Computed values

Crystal; Space group; System; Method; Result
Ba₃Ti₂S₇ (barium titanium sulfide); I4/mmm; external pressure of 0.5 GPa; DFT (PBEsol); electronic density of states near the Fermi level (within about 0.4 eV) 0.263 states/eV per atom
A15 Mo3Pt; Pm-3n; -; DFT (PBEsol); electronic density of states near the Fermi level (within about 0.4 eV) 1.004 states/eV per atom
Pd₅PtAg₂ intermetallic; P2/m; -; DFT-LDA; electronic density of states near the Fermi level (within about 0.4 eV) 1.290 states/eV per atom
LaCuAuGe2; F222; -; r2SCAN+D3(BJ)+SOC; electronic density of states near the Fermi level (within about 0.4 eV) 0.261 states/eV per atom
Co₂Ni intermetallic; P3̄m1; -; PBEsol+SOC; "electronic density of states near the Fermi level (within about 0.4 eV) 1.149 states/eV per atom; largest on-site spin moment 1.634 μ_B; maximum absolute local orbital moment 0.068 μ_B"
V₆Mo₃MnCr₂ intermetallic; Cmmm; uniaxial ε_[010] = +2.4%, ε_⊥ = 0; DFT (PBEsol); "electronic density of states near the Fermi level (within about 0.4 eV) 0.796 states/eV per atom; E_strain 7.525 meV per atom; axial stress under uniaxial loading (tensile positive) 7.517 GPa"
BaRh₂GeP; Fmm2; -; DFT-LDA; electronic density of states near the Fermi level (within about 0.4 eV) 0.488 states/eV per atom
Pt6MgAl; Fm-3m; -; DFT (PBEsol); "electronic density of states near the Fermi level (within about 0.4 eV) 0.646 states/eV per atom; G_VRH 101.3 GPa; E_Hill 265.6 GPa; frequency of the highest optical mode at Γ in the computed cell 294.8 1/cm; enthalpy of mixing ΔH_mix from the I4/mcm end members Pt₃Al and Pt₃Mg -2.312 meV per atom; Poisson's ratio (Voigt–Reuss–Hill average) 0.311"